r2SCAN+SOC predicts that Hg replacing Ga (HgGa) in Ti3Cu2Ga in P4/mmm (1-in-4 replacement) has an electronic DOS in a window of about ±0.4 eV centered on the Fermi energy of 1.069 states/eV per atom.
r2SCAN+SOC predicts that Ir substituting for Ru in La2RuCo3 in P63/mmc (1 in 6) has an electronic DOS in a window of about ±0.4 eV centered on the Fermi energy of 1.194 states/eV per atom.
PBEsol gives CaY3 in P63/mmc an electronic DOS in a window of about ±0.4 eV centered on the Fermi energy of 1.777 states/eV per atom.
MS1 gives RhHg2 in P4/mmm an electronic DOS in a window of about ±0.4 eV centered on the Fermi energy of 0.416 states/eV per atom.
PBEsol gives In replacing Ge (InGe) in Ti4C3Ge MAX phase (x_In = 16.7%) an electronic DOS in a window of about ±0.4 eV centered on the Fermi energy of 0.274 states/eV per atom.
r2SCAN predicts that V3Mo3B4 in C2 has an electronic DOS in a window of about ±0.4 eV centered on the Fermi energy of 0.421 states/eV per atom.
HSE12s gives a neutral Pt vacancy (VPt) (site 2 of 4) in ordered PtS0.25Se0.5Te1.25 in P3m1 (36-site supercell) (remark: doubtful: the average over energy may be far from the value at the Fermi level itself, and can even change the other way) an electronic DOS in a window of about ±0.4 eV centered on the Fermi energy of 0.246 states/eV per atom.
HSE06 gives a neutral C interstitial defect (C(i)) in Pt9Zn2Sn in P4/mmm (24-site supercell) an electronic DOS in a window of about ±0.4 eV centered on the Fermi energy of 0.414 states/eV per atom.
PBEsol predicts that Ba2Pt3ZnSi4 in P-4m2 has an electronic DOS in a window of about ±0.4 eV centered on the Fermi energy of 0.470 states/eV per atom.
r2SCAN gives Ca substituting for Ba in Ba4Fe3PbO12 in Im-3m (1 in 8) an electronic DOS in a window of about ±0.4 eV centered on the Fermi energy of 0.102 states/eV per atom, a total magnetization of the cell of 23.97 μB and a maximum atom-resolved spin moment of 3.330 μB.
PBEsol gives a neutral O interstitial defect (O(i)) in Ta2Pd9Te in P4/mmm (24-site supercell) an electronic DOS in a window of about ±0.4 eV centered on the Fermi energy of 0.451 states/eV per atom.
r2SCAN gives Al substituting for Pt in Ba4PtPd2 in I-42d (1 in 4) an electronic DOS in a window of about ±0.4 eV centered on the Fermi energy of 0.539 states/eV per atom.
PBEsol predicts that purple plague (AuAl2) in Fm-3m has an electronic DOS in a window of about ±0.4 eV centered on the Fermi energy of 0.289 states/eV per atom.
r2SCAN predicts that O replacing C (OC) in 211 MAX phase Ti2AlC (1-in-8 replacement) has an electronic DOS in a window of about ±0.4 eV centered on the Fermi energy of 0.391 states/eV per atom.
r2SCAN gives FeCoPd2Ni5 in Cm an electronic DOS in a window of about ±0.4 eV centered on the Fermi energy of 0.856 states/eV per atom, a spin polarisation in the vicinity of the Fermi level of -69.36 %, a polycrystalline shear modulus in the Voigt-Reuss-Hill approximation of 80.12 GPa, an E_Hill of 212.1 GPa, a maximum atom-resolved spin moment of 3.235 μB and an energy of mixing ΔE_mix (reference states: Co2Pd2Ni5 and Fe2Pd2Ni5, both in space group C2/m) of -3.751 meV atom⁻¹.
r2SCAN+rVV10 gives Mn replacing Mo (MnMo) (12-fold site) in Mo3Al8 in C2/m (1-in-9 replacement) an electronic DOS in a window of about ±0.4 eV centered on the Fermi energy of 0.250 states/eV per atom, a spin polarisation in the vicinity of the Fermi level of -6.68 %, a total magnetization of the cell of 2.342 μB and a maximum atom-resolved spin moment of 2.667 μB.